Ag4 Bi1 Ca4 Sb3 (space group Pm, monoclinic) by PBEsol → ΔE_mix vs. Pnma CaAgSb and Pnma CaAgBi 1.846 meV/atom